Cd5HgSe2Te4 [C2, no. 5]; optB88-vdW (remark: doubtful: it includes the strain energy of another functional's geometry); energy of mixing from Hg3SeTe2 and Cd3SeTe2 in the I-4m2 structure 5.011 meV/atom